First-principles data

compound; space group; theory; remark; result
quadruple perovskite Mn7BiO12(211) surface; C2/m; r²SCAN; -; surface energy 1.09 J/m²
TmAl2Ge2; P4/nmm; r²SCAN; 4f levels left out; calculated band gap 0.00 eV